DFT results

We ran ωB97X-D3(BJ) on the reactant complex of the gas-phase silylation RhCl3 + SiH2Cl2 → Rh(SiHCl2)Cl2 + HCl (singlet) and found that its d(Rh–Cl) for the bond broken by the reaction is 2.22 Å, its Mayer bond order of the Rh–Cl bond broken in the reaction is 1.01, its d(H–Si) for the bond broken by the reaction is 1.59 Å, its Mayer bond order of the H–Si bond broken in the reaction is 0.59, its Rh-Si internuclear distance for the bond formed in going from reactants to products is 2.43 Å and its Rh-Si MBO (bond formed on reaction) is 0.47.